DFT results

HSE06+D3 predicts that C2H6Hg [P21/c] (P = 1 GPa) has a d_max from H to its first coordination shell of 1.091 Å and a volumetric change of -9.627 %.